## Re5Os3Pd4 (R3m)
r2SCAN meta-GGA results
calculated density: 18.32 g cm⁻³
ΔE vs. competing phases: 10 meV per atom
DOS at EF: 0.81 per eV per atom

## Co2WCl7 (P2/c), element: W
PBEsol+U+V (U and V by linear response) results
fundamental gap from Hubbard-corrected PBEsol (PBEsol+U+V): 2.72 eV

## KLaRu2O6 (Imm2)
r2SCAN meta-GGA results
total magnetic moment per atom: 0.4 μB per atom

## LiMnF4 (I41md)
r2SCAN meta-GGA results
calculated density: 3.44 g cm⁻³
cohesive energy of the solid: 4.36 eV atom⁻¹

## BiVO4 (P4/nbm)
DFT (PBE) results
theoretical bandgap energy: 1.5 eV

## LaNiH8 (P6_3/mmc)
r2SCAN meta-GGA results
cell volume per atom: 7 Å³ per atom

## TiRuIrO6 (P4_2nm)
r2SCAN meta-GGA results
formation enthalpy: -1.8 eV atom⁻¹

## Ba2Mn3Sb2Te2 (P-4m2)
r2SCAN meta-GGA results
total magnetic moment per atom: 0.6 μB per atom

## Si9O16(OH)4 (I-4)
r²SCAN+rVV10 results
formation enthalpy: -2.7 eV atom⁻¹

## Ti2WCrOs4 (I4/mmm)
r2SCAN meta-GGA results
bulk modulus B0: 286 GPa

## RbMn4S4Cl (Cmmm)
DFT (PBE) results
theoretical bandgap energy: 0.6 eV

## VCrBC (Cmcm)
r2SCAN meta-GGA results
theoretical bandgap energy: 0.0 eV

## Ir2CuBe3 (P-3m1), spin-restricted
r2SCAN meta-GGA results
formation enthalpy: -0.5 eV atom⁻¹

## Rb2TlGaTe4 (C2/c)
r2SCAN meta-GGA results
cell volume per atom: 41 Å³ per atom

## Be2ZrSiN4 (I-42m)
r2SCAN meta-GGA results
calculated density: 4.20 g cm⁻³
cohesive energy of the solid: 5.94 eV atom⁻¹

## CrTcF7 (Cmmm)
r²SCAN+U results
total magnetic moment per atom: 0.0 μB per atom

## Mn2O(BO3) (P2_1/c)
r²SCAN+U results
formation enthalpy: -2.3 eV atom⁻¹

## SnTaS2 (P63/mmc)
r2SCAN meta-GGA results
calculated density: 7.18 g cm⁻³
ΔE vs. competing phases: 2 meV per atom
cohesive energy of the solid: 5.23 eV atom⁻¹
DOS at EF: 0.25 per eV per atom
expt.: density = 7.31 g/cm³ (density from cell, neutron powder diffraction)

## TaNi2 (I4/mmm)
r2SCAN meta-GGA results
reaction exothermicity with solid magnesium: 0.00 eV atom⁻¹

## CsCaAs (P4/nmm)
G0W0 from r²SCAN results
theoretical difference between the direct and fundamental G0W0 band gaps without excitonic effects: 0.19 eV

## LuTaCo6B4 (P6/mmm), no spin
r2SCAN meta-GGA results
calculated density: 10.39 g cm⁻³
cohesive energy of the solid: 5.81 eV atom⁻¹
DOS at EF: 0.441 per eV per atom

## CeAcSc2O6 (Pmc2_1)
r²SCAN+U results
remark: the magnetic order is undecided
maximum atomic magnetic moment μ_max: 0.95 μ_B
Js: 0.09 T
energy advantage of parallel spin alignment over the best alternative arrangement: 0.0 meV per magnetic atom

## Ni2PdO3 (P-3m1)
r2SCAN meta-GGA results
maximum atomic magnetic moment μ_max: 1.51 μ_B
Js: 0.00 T

## Cs2Cr3ThO12 (R3)
r2SCAN meta-GGA results
calculated density: 4.51 g cm⁻³
ΔE vs. competing phases: -6 meV per atom
cohesive energy of the solid: 5.22 eV atom⁻¹